{"compound": "LaYO2", "system": "(11-20) film, about 13 Å thick (on the ordered crystal's own axes), with Lu for the outermost La", "method": "r²SCAN", "work function [eV]": 2.54}
{"compound": "vanadium germanide (V5Ge)", "space_group": "Cmmm, #65", "system": "(100) surface, 8.2 Å thick layer", "method": "HSE", "work function [eV]": 4.89}
{"compound": "Pt3TeS4Se", "system": "I_S (site 1 of 2) in a sheet, 1/16 substitution", "method": "r²SCAN", "remark": "doubtful", "work function [eV]": 4.30}
{"compound": "(110) intermetallic Zr4FeGa surface", "space_group": "P4/mcc, #124", "system": "13.7 Å thick layer", "method": "r2SCAN+rVV10", "work function [eV]": 3.23}
{"compound": "(110) intermetallic IrPt8 surface", "space_group": "I4/mmm, #139", "system": "11.7 Å thick layer", "method": "HSE", "work function [eV]": 5.74}
{"compound": "(110) intermetallic TiPdNiSn surface", "space_group": "F-43m, #216", "system": "4.4 Å thick layer", "method": "r²SCAN", "work function [eV]": 4.43}
{"compound": "RuRhNi2", "space_group": "I-4m2", "system": "(100) surface, 7.2 Å film", "method": "r²SCAN", "work function [eV]": 5.04}
{"compound": "Fe2Pd8Au", "system": "(001) film, about 12 Å thick (on the ordered crystal's own axes), with Ni for the outermost Pd", "method": "r²SCAN", "work function [eV]": 4.29}
{"compound": "(110) intermetallic Ir5CuAl4 surface", "space_group": "P4/mmm, #123", "system": "8.4 Å thick layer", "method": "LDA", "work function [eV]": 5.19}
{"compound": "BiIn3Te6", "system": "neutral Te-on-In antisite (6-fold site) in a sheet, 40-atom cell", "method": "GGA-PBEsol", "remark": "doubtful", "work function [eV]": 4.28}
{"compound": "Ga4TeSeS2", "system": "Br_Se in a sheet, 1/4 substitution", "method": "AM05", "remark": "doubtful", "work function [eV]": 3.45}
{"compound": "(100) intermetallic TaNi5 surface", "space_group": "Cmmm, #65", "system": "7.2 Å thick layer", "method": "vdW-DF3-opt1", "work function [eV]": 4.87}
{"compound": "(110) intermetallic MgZrZn2 surface", "space_group": "Fm-3m, #225", "system": "11.5 Å thick layer", "method": "r²SCAN", "work function [eV]": 4.37}
{"compound": "intermetallic ScNi", "system": "(110) film, ca. 9 Å thick, outermost nickel exchanged for copper", "method": "GGA-PBEsol", "work function [eV]": 3.46}
{"compound": "(010) intermetallic Pd3Au4Cu surface", "space_group": "C2/m, #12", "system": "8.0 Å thick layer", "method": "HISS", "work function [eV]": 5.33}
{"compound": "(11-20) intermetallic BaNiCu2 surface", "space_group": "R3m, #160", "system": "10.4 Å thick layer", "method": "HSE", "work function [eV]": 2.56}
{"compound": "MnAuAg", "space_group": "I4mm", "system": "(110) surface, 11.8 Å film", "method": "HSEsol", "work function [eV]": 4.45}
{"compound": "HfPd4Zn5", "space_group": "P4/mmm", "system": "(101) surface, 9.1 Å film", "method": "r2SCAN+SOC", "work function [eV]": 4.32}
{"compound": "strontium iridium oxide (SrIrO4)", "space_group": "C2/c, #15", "system": "(001) surface, 5.1 Å thick layer", "method": "MGGAC", "work function [eV]": 5.32}
{"compound": "(101) intermetallic Co2Cu5 surface", "space_group": "I4/mmm, #139", "system": "10.0 Å thick layer", "method": "r²SCAN", "work function [eV]": 4.46}
{"compound": "(010) intermetallic Mg8Au3Sn2 surface", "space_group": "Cmmm, #65", "system": "6.8 Å thick layer", "method": "optB88-vdW", "work function [eV]": 4.45}
{"compound": "La2SbTe3", "space_group": "P4/nmm", "system": "(100) surface, 11.1 Å film", "method": "r²SCAN", "work function [eV]": 4.75}
{"compound": "intermetallic Ta4Nb4Mo", "system": "(110) film, thickness: approx. 14 Å, indexing: ordered cell", "method": "GGA-PBEsol", "work function [eV]": 4.70}
{"compound": "(11-20) intermetallic SrCaAu2Sn2 surface", "space_group": "P-3m1, #164", "system": "7.2 Å thick layer", "method": "GGA-PBEsol", "work function [eV]": 3.81}
{"compound": "(001) intermetallic Pd2Al surface", "space_group": "Pnma, #62", "system": "7.8 Å thick layer", "method": "r²SCAN", "work function [eV]": 4.48}
{"compound": "(100) intermetallic Mg2Ru2Sn surface", "space_group": "P4/mbm, #127", "system": "6.6 Å thick layer", "method": "SG4", "work function [eV]": 3.80}
{"compound": "vanadium tungsten nitride (V3W3N4)", "space_group": "P4mm, #99", "system": "(110) surface, 8.2 Å thick layer", "method": "r2SCAN+SOC", "work function [eV]": 3.56}
{"compound": "(100) Sc5SbSe5 surface", "space_group": "C2/m, #12", "system": "17.3 Å thick layer", "method": "TM", "work function [eV]": 3.75}
{"compound": "titanium vanadium carbide (TiV2C2)", "space_group": "Immm, #71", "system": "(010) surface, 4.0 Å thick layer", "method": "HISS", "work function [eV]": 3.89}
{"compound": "calcium nickel copper silicide (Ca2Ni3CuSi2)", "space_group": "P3m1, #156", "system": "(11-20) surface, 7.9 Å thick layer", "method": "HSE12s", "work function [eV]": 3.83}
{"compound": "(110) intermetallic Ta5W4Ru surface", "space_group": "P4/mmm, #123", "system": "4.5 Å thick layer", "method": "GGA-PBEsol", "work function [eV]": 4.68}
{"compound": "Mg2Si", "space_group": "Pnma", "system": "(010) surface, 10.4 Å film", "method": "r²SCAN", "work function [eV]": 3.96}